Calculated properties

Within r²SCAN+D4, ordered Hg0.75Zn0.25Te (R3m, no. 160) is found to have a calculated HOMO-LUMO energy gap ΔE_HL of 0.000 eV.

Br substituting for S (site 3 of 3) in InGa7Se5S3 (P1) (1 in 6) was studied in rev-vdW-DF2, where its calculated HOMO-LUMO energy gap ΔE_HL equals 0.000 eV.

A neutral Y vacancy (site 2 of 2) in ordered YIn1.5Al1.5N4 (P-4, no. 81) (32-atom supercell) was studied in DD-PBE0, where its calculated HOMO-LUMO energy gap ΔE_HL equals 0.633 eV, its net spin magnetic moment per cell equals 3 μ_B and its maximum atom-resolved spin moment equals 0.573 μ_B.

A Hg dopant on a Cd site in Cd2GeAs4 (Pnma, no. 62) (site fraction 1/8) was studied in DFT-LDA, where its calculated HOMO-LUMO energy gap ΔE_HL equals 0.188 eV.

A neutral S vacancy in a sheet of ordered NiSe1.5S0.5 (36-atom supercell) was studied in HSE06 hybrid DFT, where its calculated HOMO-LUMO energy gap ΔE_HL equals 0.000 eV.

A Ru dopant on an Ir site in Ca2IrNiO6 (C2/m, no. 12) (site fraction 1/4) was studied in r²SCANh (remark: doubtful: the moment doesn't fit the electron count, so bands are partly filled on this k-mesh), where its calculated HOMO-LUMO energy gap ΔE_HL equals 0.000 eV, its net spin magnetic moment per cell equals 14 μ_B and its maximum atom-resolved spin moment equals 1.805 μ_B.

Within r2SCAN meta-GGA, a neutral As vacancy (site 1 of 3) in InGa6As3Sb4 (Imm2) (28-atom cell) is found to have a calculated HOMO-LUMO energy gap ΔE_HL of 0.000 eV.

Within HSE06 hybrid DFT, a Sn dopant on an Al site (site 2 of 2) in ordered In0.6Al0.4Sb (R3m, no. 160) (site fraction 1/8) is found to have a calculated HOMO-LUMO energy gap ΔE_HL of 0.000 eV.

A neutral Sn vacancy (site 3 of 3) in ordered Sn0.1875Ge0.75Si0.0625 (P3m1, no. 156) (48-atom supercell) was studied in HSE06 hybrid DFT, where its calculated HOMO-LUMO energy gap ΔE_HL equals 0.000 eV.

Within GW (G0W0 from HSE06), a neutral O vacancy (site 3 of 4) in Na4TiO4 (P-1, no. 2) (36-atom supercell) is found to have a calculated HOMO-LUMO energy gap ΔE_HL of 3.436 eV.

Within HSE06 hybrid DFT, Sn5Ge7 (P3m1, no. 156) is found to have a calculated HOMO-LUMO energy gap ΔE_HL of 0.134 eV.

A neutral Cr interstitial in AgTl2CrCl6 (C2/m) (30-atom cell) was studied in DD-r²SCANH, where its calculated HOMO-LUMO energy gap ΔE_HL equals 0.932 eV, its net spin magnetic moment per cell equals 15 μ_B and its maximum atom-resolved spin moment equals 3.557 μ_B.